Mg3ZnSO3 (space group Amm2) / LDA (VWN) (remark: doubtful: it includes the strain energy of another functional's geometry) / energy of mixing from Mg3ZnO4 and Mg3ZnS4 in the Cmmm structure 202.8 meV/atom